Q: What does rMS-RPBEl give for orthorhombic MgPd5 (Cmmm) (+1.2% biaxial strain in the (001) plane)?
A: The mean atomic volume is 15.1 Å3/atom.

Task: estimate the HSE12s result for Cu10InSn (C2/m) (-0.8% biaxial strain in the (010) plane).
Answer: mean atomic volume 13.7 Å3/atom

Task: estimate the HSE result for TaNi6Sn (P4/mmm).
Answer: mean atomic volume 12.2 Å3/atom

Q: What does r²SCAN give for orthorhombic In5P3As2 (Imm2)?
A: The mean atomic volume is 26.8 Å3/atom.

Q: What does rMS-RPBEl give for trigonal BaTiAs2O8 (P-3)?
A: The mean atomic volume is 15.5 Å3/atom.

Task: estimate the PET-MAD-S 1.6 (machine-learned potential) result for trigonal BaCaCu2Zn2 (P-3m1).
Answer: mean atomic volume 23.2 Å3/atom

Q: What does MACE-MPA-0 (machine-learned potential) give for Zr2RuSi2 (Immm)?
A: The mean atomic volume is 17.0 Å3/atom.

Task: estimate the GGA-PBEsol result for orthorhombic BaPdSn3 (Fmm2).
Answer: mean atomic volume 26.5 Å3/atom

Q: What does GGA-PBEsol give for tetragonal In3AlP4 (P-4m2)?
A: The mean atomic volume is 24.0 Å3/atom.

Task: estimate the Stillinger-Weber (force field) result for trigonal HgZn3S3Se (P3m1).
Answer: mean atomic volume 21.9 Å3/atom

Q: What does HISS give for tetragonal Sc3Ru2Tl (P4/mmm)?
A: The mean atomic volume is 18.3 Å3/atom.

Q: What does PET-OMAD-S (machine-learned potential) give for beta1-divanadium hydride?
A: The mean atomic volume is 9.3 Å3/atom.

Q: What does r²SCAN give for tetragonal AgCuAl6 (P4/mmm)?
A: The mean atomic volume is 15.6 Å3/atom.

Task: estimate the r²SCAN result for cubic strontium hexafluorogermanate (Fm-3m).
Answer: mean atomic volume 18.6 Å3/atom

Task: estimate the PET-OMAD-S (machine-learned potential) result for WMo (Cmmm).
Answer: mean atomic volume 15.5 Å3/atom

Task: estimate the MACE-MPA-0 (machine-learned potential) result for tetragonal PtRhCu6 (P4/mmm).
Answer: mean atomic volume 12.8 Å3/atom